The (1 0 0) surface of InNi$_2$Sb (Pmn2$_1$, #31) (7.7 Å film) was studied in PBEsol, where its average nearest-neighbour interatomic distance equals 2.525 angstrom, its film thickness t from the outermost nuclear positions equals 6.108 angstrom and its minimum interatomic distance equals 2.514 angstrom. LiNaS$_2$ (C2/m, #12) was studied in PET-OMat-S (machine-learned potential) (remark: without LO-TO splitting), where its maximum zone-center phonon frequency (no LO-TO splitting) equals 462 cm⁻¹. Within PBEsol, the (11-20) surface of CSi$_7$ (R3m, #160) (5.5 Å film) is found to have an average nearest-neighbour interatomic distance of 2.167 angstrom, a film thickness t from the outermost nuclear positions of 4.565 angstrom and a minimum interatomic distance of 1.607 angstrom. Within r2SCAN, LiInAg6O4 (R-3m) is found to have a calculated electronic band gap of 0.77 eV.